Simulation summary

Calculations on TiO(NO3)2 in Cmc21 with hybrid DFT (HSE06) yield a calculated Eg of 3.82 eV.
With DFT (r2SCAN), we obtain for RbK3Ta4O12 in Im-3m a calculated Eg of 2.71 eV.
With DD-r2SCANH with spin-orbit coupling, we obtain for Sr3TiGeO7 in I4mm a calculated Eg of 4.27 eV.
With r2SCAN0, we obtain for Lu2ZrO5 in Cmc21 a calculated Eg of 7.04 eV.
Calculations on Sr4La4Al5TaSi2O24 in P-42m with hybrid DFT (HSE06) yield a calculated Eg of 4.91 eV.
With DFT (r2SCAN), we obtain for K2NiF6 in Fm-3m a calculated Eg of 2.48 eV.
Calculations on CaPdO2 in C2/m with hybrid DFT (HSE06) yield a calculated Eg of 2.67 eV.
With DFT (r2SCAN), we obtain for GdIn3O6 in Ia-3 a calculated Eg of 1.95 eV.
With hybrid DFT (HSE06), we obtain for As2S3 in P21 a calculated Eg of 2.56 eV. Measurements on As2S3 (amorphous) find an optical gap of 2.32 eV (300 K, liquid quenched).
With hybrid DFT (HSE06), we obtain for HfZr2Se6 in P-31m a calculated Eg of 1.03 eV.
Calculations on YBiAl2O6 in R3 with DD-RSH-CAM with spin-orbit coupling yield a calculated Eg of 4.48 eV.
Calculations on Cs11BaYZr5As12 in P1 with DFT (r2SCAN) yield a calculated Eg of 0.97 eV.